transition-state theory on optB88-vdW//r²SCAN+rVV10 run on clean W(110) surface, reaction Mo(C6H6)2 → C12H11Mo* + H* (by C-H scission) at a full inhibitor layer of butanethiol (bound by BuSH → C4H9S* + ½ H2; 6.1 per nm²), less one molecule per cell,, 1.48 nm² surface unit cell, gas-phase pressure of 10 Pa (remark: not checked against measurements; a structure isn't fully relaxed; assumes that the H is carried off; from a constrained structure, not a true saddle; the inhibitors move aside, over an unknown barrier; the reference layer relaxed to a lower form; the top may be a constrained point on the way into the layer; with estimated vibrations) finished: log10 of the site-normalised net rate (s⁻¹) at 150 °C, parallel reactions not considered = -16.1, log10 of the site-normalised net rate (s⁻¹) at 250 °C, parallel reactions not considered = -13.1, log10 of the site-normalised net rate (s⁻¹) at 350 °C, parallel reactions not considered = -11.1
transition-state theory on optB88-vdW//r²SCAN+rVV10 run on a-HfO2 (6.7 OH/nm²), reaction O-H* + HfCl4 → O-HfCl3* + HCl at a full inhibitor layer of 1,3-dimethylimidazol-2-ylidene (bound by IMe + H* → C5H9N2*; 0.8 per nm²), 1.19 nm² surface unit cell, gas-phase pressure of 10 Pa (remark: not checked against measurements; from a constrained structure, not a true saddle; one patch of a glass that a learned potential made; the products lie above the transition state; with estimated vibrations) finished: log10 of the site-normalised net rate (s⁻¹) at 150 °C, parallel reactions not considered = -4.2, log10 of the site-normalised net rate (s⁻¹) at 250 °C, parallel reactions not considered = -0.5, log10 of the site-normalised net rate (s⁻¹) at 350 °C, parallel reactions not considered = 1.8
transition-state theory on rev-vdW-DF2//r²SCAN+rVV10 run on distorted cubic TaN(100), bare, reaction HfCl4 → HfCl3* + Cl* at a full inhibitor layer of (dimethylamino)trimethylsilane (bound by SiMe3(NMe2) → SiC5H14N* + ½ H2; 1.9 per nm²), less one molecule per cell,, 1.54 nm² surface unit cell, gas-phase pressure of 10 Pa (remark: not checked against measurements; its electronic state is in doubt; the ideal slab's distortion is peculiar to this cell; the product can fall back, so it assumes a further step that takes 1 s; with estimated vibrations) finished: log10 of the site-normalised net rate (s⁻¹) at 150 °C, parallel reactions not considered = 0.1, log10 of the site-normalised net rate (s⁻¹) at 250 °C, parallel reactions not considered = 0.1, log10 of the site-normalised net rate (s⁻¹) at 350 °C, parallel reactions not considered = 0.0
transition-state theory on optB88-vdW//r²SCAN+rVV10 run on methylated amorphous SiO2 (a model of SiOCH), with 2.8 Si-CH3 and 1.4 OH per nm², carrying the product of Mo(CO)6 → Mo(CO)5* + CO, reaction Mo(CO)5* + H2 → Mo(CO)4(H2)* + CO, 1.45 nm² cell, gas at 10 Pa (remark: not checked against measurements; one patch of a glass that a learned potential made; the ligand could probably leave far faster unaided; the slab may have a lower form) finished: log10 of the site-normalised net rate (s⁻¹) at 150 °C, parallel reactions not considered = -9.0, log10 of the site-normalised net rate (s⁻¹) at 250 °C, parallel reactions not considered = -6.1, log10 of the site-normalised net rate (s⁻¹) at 350 °C, parallel reactions not considered = -4.1, log10 of the site-normalised net rate (s⁻¹) at 450 °C, parallel reactions not considered = -2.6
transition-state theory on r²SCAN+rVV10 run on clean Cu(111) surface, reaction CoCp(CO)2 → Co(C5H5)(CO)* + CO* (CoCp(CO)2 = dicarbonyl(cyclopentadienyl)cobalt) at a full inhibitor layer of aniline (bound by aniline → C6H6N* + ½ H2; 5.4 per nm²), 1.48 nm² surface unit cell, gas-phase pressure of 10 Pa (remark: not checked against measurements; a surface atom is drawn up, over an unknown barrier; from a constrained structure, not a true saddle; the final products' energy is unknown; with estimated vibrations) finished: log10 of the site-normalised net rate (s⁻¹) at 150 °C, parallel reactions not considered = -36.5, log10 of the site-normalised net rate (s⁻¹) at 250 °C, parallel reactions not considered = -29.7, log10 of the site-normalised net rate (s⁻¹) at 350 °C, parallel reactions not considered = -25.0
transition-state theory on HSE06-D3(BJ)//r²SCAN+rVV10 run on a-Si3N4 slab terminated by NH2 (4.3 nm⁻²) and NH (4.3 nm⁻²), reaction C4H11O3Si* + H2O → Si(nBu)(OH)3 + OH* at a full inhibitor layer of butyltrihydroxysilane (bound by Si(nBu)(OH)3 + NH2* → SiC4H11O3* + NH3; 3.4 per nm²), 1.16 nm² surface unit cell, gas-phase pressure of 10 Pa (remark: r2SCAN+rVV10 missed its lab check on layers' densities and losses; its edge-sharing tetrahedra may be unusually reactive; one patch of a glass that a learned potential made; the slab has a lower form) finished: log10 of the site-normalised net rate (s⁻¹) at 150 °C, parallel reactions not considered = -17.3, log10 of the site-normalised net rate (s⁻¹) at 250 °C, parallel reactions not considered = -14.0, log10 of the site-normalised net rate (s⁻¹) at 350 °C, parallel reactions not considered = -11.8, log10 of the site-normalised net rate (s⁻¹) at 450 °C, parallel reactions not considered = -10.2
transition-state theory on optB88-vdW//r²SCAN+rVV10 run on clean Ru(0001) surface, reaction C9H22NO3Si* → C9H21NO3Si + H* at a full inhibitor layer of (3-aminopropyl)triethoxysilane (bound by APTES → SiC9H22NO3* + ½ H2; 1.3 per nm²), in-plane cell area 1.57 nm² (remark: r2SCAN+rVV10 missed its lab check on layers' densities and losses; faster ways of decomposing weren't searched; the loss may only thin the layer) finished: log10 of the site-normalised net rate (s⁻¹) at 150 °C, parallel reactions not considered = -15.0, log10 of the site-normalised net rate (s⁻¹) at 250 °C, parallel reactions not considered = -7.7, log10 of the site-normalised net rate (s⁻¹) at 350 °C, parallel reactions not considered = -2.9, log10 of the site-normalised net rate (s⁻¹) at 450 °C, parallel reactions not considered = 0.6
transition-state theory on r²SCAN+rVV10 run on pristine (100) surface of TiN, reaction Ru(EtCp)(NC4H4) → Ru(EtCp)* + NC4H4* (Ru(EtCp)(NC4H4) = (ethylcyclopentadienyl)(pyrrolyl)ruthenium) at a full inhibitor layer of butanethiol (bound by BuSH → C4H9S* + ½ H2; 5.6 per nm²), 1.78 nm² surface unit cell, gas-phase pressure of 10 Pa (remark: not checked against measurements; from a constrained structure, not a true saddle; its electronic state is in doubt; the final products' energy is unknown; the inhibitors move aside, over an unknown barrier; the reference layer relaxed to a lower form; with estimated vibrations) finished: log10 of the site-normalised net rate (s⁻¹) at 150 °C, parallel reactions not considered = -79.8, log10 of the site-normalised net rate (s⁻¹) at 250 °C, parallel reactions not considered = -64.8, log10 of the site-normalised net rate (s⁻¹) at 350 °C, parallel reactions not considered = -54.6
transition-state theory on rev-vdW-DF2//r²SCAN+rVV10 run on a-Al2O3 (7.2 OH/nm²), reaction [C6H5N]H* + InCp → [C6H5N]In* + CpH (InCp = (cyclopentadienyl)indium) at a full inhibitor layer of aniline (bound by aniline + OH* → C6H6N* + H2O; 4.5 per nm²), 1.11 nm² surface unit cell, gas-phase pressure of 10 Pa (remark: not checked against measurements; from a constrained structure, not a true saddle; one patch of a glass that a learned potential made; the final products' energy is unknown; the slab has a lower form; with estimated vibrations) finished: log10 of the site-normalised net rate (s⁻¹) at 150 °C, parallel reactions not considered = -41.6, log10 of the site-normalised net rate (s⁻¹) at 250 °C, parallel reactions not considered = -33.6, log10 of the site-normalised net rate (s⁻¹) at 350 °C, parallel reactions not considered = -28.1
transition-state theory on HSE06-D3(BJ)//r²SCAN+rVV10 run on Cu2O(100) with 5.6 bridging OH per nm² (a model of copper's native oxide), carrying the product of O-H* + MoOCl4 → O-MoOCl3* + HCl, reaction MoOCl3* + H2 → MoHOCl2* + HCl, 1.43 nm² cell, gas at 10 Pa (remark: not checked against measurements; its electronic state is in doubt; the precursor's own reaction is doubtful) finished: log10 of the site-normalised net rate (s⁻¹) at 150 °C, parallel reactions not considered = -8.8, log10 of the site-normalised net rate (s⁻¹) at 250 °C, parallel reactions not considered = -6.3, log10 of the site-normalised net rate (s⁻¹) at 350 °C, parallel reactions not considered = -4.7, log10 of the site-normalised net rate (s⁻¹) at 450 °C, parallel reactions not considered = -3.7
transition-state theory on optB88-vdW//r²SCAN+rVV10 run on wurtzite CoO(0001) with 5.7 bridging OH per nm² (a model of cobalt's native oxide), reaction C4H12NOSi* + H* → C4H13NOSi at a full inhibitor layer of bis(dimethylamino)dimethylsilane (bound by SiMe2(NMe2)2 + H* → SiC4H12N* + C2H7N; 2.8 per nm²), 1.40 nm² cell (remark: r2SCAN+rVV10 missed its lab check on layers' densities and losses; the saddle may be that of another motion; this method nearly closes the oxide's gap) finished: log10 of the site-normalised net rate (s⁻¹) at 150 °C, parallel reactions not considered = -4.9, log10 of the site-normalised net rate (s⁻¹) at 250 °C, parallel reactions not considered = -0.1, log10 of the site-normalised net rate (s⁻¹) at 350 °C, parallel reactions not considered = 2.8, log10 of the site-normalised net rate (s⁻¹) at 450 °C, parallel reactions not considered = 4.5
transition-state theory on rev-vdW-DF2//r²SCAN+rVV10 run on bare Ir(111), reaction MoCl5 → MoCl4* + Cl* at a full inhibitor layer of (dimethylamino)trimethylsilane (bound by SiMe3(NMe2) → SiC5H14N* + ½ H2; 1.9 per nm²), less one molecule per cell,, 1.59 nm² cell, gas at 10 Pa (remark: not checked against measurements; the product can fall back, so it assumes a further step that takes 1 s; with estimated vibrations) finished: log10 of the site-normalised net rate (s⁻¹) at 250 °C, parallel reactions not considered = 0.7, log10 of the site-normalised net rate (s⁻¹) at 400 °C, parallel reactions not considered = 0.7, log10 of the site-normalised net rate (s⁻¹) at 550 °C, parallel reactions not considered = 0.7
transition-state theory on r²SCAN+rVV10 run on amorphous MoO3 with 4.1 OH per nm² (a model of molybdenum's native oxide), carrying the product of MoOCl4 → MoOCl3* + Cl*, reaction MoOCl3* + H2 → MoHCl3(OH)*, 1.46 nm² surface unit cell, gas-phase pressure of 10 Pa (remark: not checked against measurements; one patch of a glass that a learned potential made; the precursor's own reaction is doubtful; the product can fall back, so it assumes a further step that takes 1 s; with estimated vibrations) finished: log10 of the site-normalised net rate (s⁻¹) at 150 °C, parallel reactions not considered = -25.3, log10 of the site-normalised net rate (s⁻¹) at 250 °C, parallel reactions not considered = -22.7, log10 of the site-normalised net rate (s⁻¹) at 350 °C, parallel reactions not considered = -20.9, log10 of the site-normalised net rate (s⁻¹) at 450 °C, parallel reactions not considered = -19.7